Simulation summary

Crystal	Symmetry	Theory	Remark	Result	observed
ordered In$_{0.2}$Ga$_{0.8}$N	I$\bar{4}$	DFT-r2SCAN	-	computed energy gap 1.56 eV	In0.2Ga0.8N (alloy, P63mc): band gap = 2.4 eV (film, 298 K, n-type, corrected for Fermi energy using interpolated electron mass, resonant Raman scattering)
CaGeMoO$_{6}$	P312	rVV10	-	formation energy from the elements -2.30 eV per atom	-
Zn$_{3}$GaAlO$_{6}$	R3m	DFT-r2SCAN	-	CBM effective mass 0.26 m₀	-
trigonal magnesium arsenide	-	DFT-PBE	doubtful: the k-points may have missed a band edge, or a crossing of bands	CBM effective mass 0.08 m₀	-